DFT results

ωB97M-V//r2SCAN+rVV10 gives GaEt3 adsorbed on a free monolayer of h-BN (0.74 intact molecules per nm²) (remark: not checked against measurements) an E_slab+ads − E_slab − E_ads,free of -0.80 eV.